| Crystal | Space group | Functional | Electron effective mass [m_e] |
|---|---|---|---|
| Sr2Sc2O5 | No. 12 | mBJ | 2.46 |